Simulation summary

1. Cu2SSe3SiZn (Cm): GGA-PBEsol lowest Γ-point phonon frequency excluding acoustic modes (imaginary reported as negative) 64.14 cm^-1